r2SCAN+rVV10 predicts that SnGaCo₃S₂ (R-3m, no. 166) has a magnetization M of 0.0 μB/atom.
r²SCAN predicts that Ba2Sn3O8 (C2/m) has a magnetization M of 0.0 μB/atom.
r2SCAN+rVV10 predicts that BaCs₂P₂O₇ (P2₁/c, no. 14) has a magnetization M of 0.0 μB/atom.
HSE06+D3 predicts that In₂CdGeP₄ (I-42m, no. 121) has a magnetization M of 0.0 μB/atom.
r²SCAN predicts that W₈ZnBa₇O₃₂ (P1, no. 1) has a magnetization M of 0.0 μB/atom.
HSE predicts that In2AlP3 (I-4m2) has a magnetization M of 0.0 μB/atom.
GGA-PBEsol gives Al₂CoMn (I4/mmm, no. 139) a magnetization M of 0.0 μB/atom.
r²SCAN predicts that Ho4CdS2 (Cmcm) (remark: 4f moments left out) has a magnetization M of 0.0 μB/atom.
r2SCANh gives SnMg₂₆Se₂₇ (Fm-3m, no. 225) a magnetization M of 0.0 μB/atom.
r²SCAN gives full-Heusler SnZrNi₂ a magnetization M of 0.0 μB/atom.
r2SCAN+U predicts that VCr₈Cu₇O₃₂ (P-1, no. 2) (remark: the magnetic order is undecided) has a magnetization M of 0.1 μB/atom.
r²SCAN gives NiZr₂Sc (Cmcm, no. 63) a magnetization M of 0.0 μB/atom.
r2SCAN+rVV10 predicts that Al₆W (Cmcm, no. 63) has a magnetization M of 0.0 μB/atom.
r2SCANh predicts that Cu16AlB15Se32 (I-4) has a magnetization M of 0.0 μB/atom.
r2SCAN+rVV10 gives CdPb₃K₈Cl₁₆ (C2/m, no. 12) a magnetization M of 0.0 μB/atom.
GGA-PBEsol gives SbO₅P (C2/c, no. 15) a magnetization M of 0.0 μB/atom.